First-principles data

When orthorhombic GdScSi2 [Amm2, orthorhombic] is calculated with PBE, the density of states N(E) averaged over approximately E_F ± 0.2 eV is 0.627 states/eV per atom, the mean carrier speed at the Fermi energy is 3.435 10⁵ m/s, the spin polarization near E_F is -8.37 % and the largest on-site spin moment is 6.992 μ_B.
When a (100) thin film of Ag3Ni2 (~8 Å thick) is calculated with PBE (remark: doubtful), the density of states N(E) averaged over approximately E_F ± 0.2 eV is 0.884 states/eV per atom and the spin polarization near E_F is -26.33 %.
We ran LDA on a tetragonal AuPd(100) slab [P4/nmm, tetragonal] (7.2 Å thick layer) and found that its density of states N(E) averaged over approximately E_F ± 0.2 eV is 0.971 states/eV per atom.
When a (10-10) film of Ti (about 11 Å thick, with Ta for the outermost Ti) is calculated with PBE, the density of states N(E) averaged over approximately E_F ± 0.2 eV is 1.291 states/eV per atom.